Calculated properties

When Al-site Hf impurity at the edge dislocation (b = 1/2⟨110⟩) in aluminium (Al) (Fm-3m) (b = 1/2⟨110⟩, ξ ∥ ⟨112⟩, (111) glide plane, defect repeated periodically every 9.8 Å along the line) is calculated with DFT (PBEsol), the shortest interatomic distance to Hf at the core is 2.84 Å, the Löwdin atomic charge of Hf at the dislocation core is 0.07 e, the core-centre distance of the minimum-energy site is 3.6 Å and the percentage excess in Voronoi volume at its preferred site in the pristine core is 5.2 %.